Calculated properties

formula, symmetry, method, formation energy [eV per atom]
SnCdTlKTe₄, No. 23, PBEsol+D3, -0.50
In₃SrBa₂Si₃H₃, No. 146, HSE06, -0.39
ordered HfSi₀.₅Ge₁.₅, No. 5, r2SCAN, -0.43
AlGa₂N₂P, No. 156, rMS-RPBEl, -0.34